Calculated properties

free-standing (-111) slab of monoclinic (P21/c) Hf0.5Zr0.5O2 with 6 cation layers, Hf/Zr alternate-plane ordering, clean, 2 Sm-for-Hf substitution and 1 V_O per 44 Å² surface unit cell, dopants in the subsurface cation plane (second from the surface); one-shot HSE06 on r2SCAN+rVV10 orbitals and geometries (remark: not checked against measurements; includes a move of the O vacancy to the surface); solution energy of Sm taking up bixbyite Sm2O3 and giving off monoclinic HfO2 0.288 eV per Sm